Task: estimate the r²SCAN molecular dynamics result for the recoil ejection of O from the surface of initially bare TiN(100), then modified (N replaced by 2 O: 8.4 per nm²) (kick along the outward normal to the O atom, which has 2 O-Ti bonds to the surface and is outermost, 0.71 nm² cell at 0 K, one trajectory after a recoil of 11.01 eV).
Answer: peak restoring force on O 5.84 eV/Å, height gained by the oxygen atom at the force maximum 0.98 Å, polar ejection angle θ as the O clears the surface 12 °, lateral translational energy of O upon detachment from the surface 0.05 eV, E_kin of the slab at the instant the ejected O clears the surface 0.78 eV and maximum atomic displacement in the slab as the O atom clears the surface 0.29 Å

Q: What does r²SCAN molecular dynamics give for the recoil ejection of O from the surface of rearranged form of α-cristobalite SiO2(101) with NH2 (O sitting 2.29 Å below the top atom, 2-fold coordinated to substrate Si, one run after a 12.33 eV kick straight out along the normal, lateral cell area 1.63 nm², 0 K)?
A: The peak restoring force on O is 7.43 eV/Å, the height gained by the oxygen atom at the force maximum is 0.98 Å, the polar ejection angle θ as the O clears the surface is 18 °, the lateral translational energy of O upon detachment from the surface is 0.12 eV, the E_kin of the slab at the instant the ejected O clears the surface is 1.91 eV and the maximum atomic displacement in the slab as the O atom clears the surface is 0.89 Å.

Task: estimate the r²SCAN molecular dynamics result for the recoil ejection of O from the surface of fluorinated monoclinic HfO2(001), with 7.6 bridging F per nm² (kick along the outward normal to the O atom, which has 3 O-Hf bonds to the surface and lies 1.71 Å below the highest atom, 1.06 nm² cell at 0 K, one trajectory after a recoil of 12.16 eV).
Answer: peak restoring force on O 5.55 eV/Å, height gained by the oxygen atom at the force maximum 1.78 Å, polar ejection angle θ as the O clears the surface 19 °, lateral translational energy of O upon detachment from the surface 0.08 eV, E_kin of the slab at the instant the ejected O clears the surface 0.60 eV and maximum atomic displacement in the slab as the O atom clears the surface 0.29 Å